[HSE06] N on O's site in amorphous InGaZnO4 (cooled at 3 K/ps), at an O site originally bonded to Zn at 1.96 Å, Ga at 2.02 Å, In at 2.19 Å, In at 2.26 Å (remark: a learned potential made the glass; not checked against measurements, and a related check on crystals missed; the RPA puts such levels lower in energy; one site in one model): transition level below conduction band (+1/-1) = 0.93 eV